DFT results

- amorphous InGaZnO4, In atom (bonded to 5 O; 2.78 Å from the defect) at interstitial H (charge +1; as a hydroxyl; nearest metals Ga at 2.4 Å, Ga at 2.6 Å, In at 2.7 Å, In at 2.8 Å and In at 2.8 Å): HSE06 on r2SCAN geometries (remark: such values missed their lab check, which had only other elements; a learned potential made the glass) ¹¹⁵In quadrupole coupling C_Q (eQV_zz/h) 277 MHz